formula & space group & case & theory & average isomer shift relative to Ir metal [mm/s] \\
\hline
PaIrAl & No. 189 & 193Ir Mössbauer spectroscopy & r²SCAN & 2.04 \\